At the BEEF-vdW on rescaled rev-vdW-DF2 geometries level, near-surface outward diffusion of atomic C in the Si-terminated PtSi(011) slab (axes b < a < c, 1.3 C atoms/nm², from its most stable site 2.37 to 4.73 Å deep to that up to 2.37 Å deep) (remark: not checked against measurements) shows an overall activation barrier Ea (not ZPE-corrected) of 0.68 eV. At the HSE06 level, one N atom replacing one O atom in amorphous In-Ga oxide (In:Ga atomic ratio 1:1) (at an O site originally bonded to Ga at 1.82 Å, In at 2.03 Å, Ga at 2.11 Å) (remark: a learned potential made the glass; not checked against measurements, and a related check on crystals missed; a single hole may be bound too weakly; one site in one model; includes a lasting rearrangement of the glass) shows an effective two-electron correlation energy (U_eff) of -0.49 eV.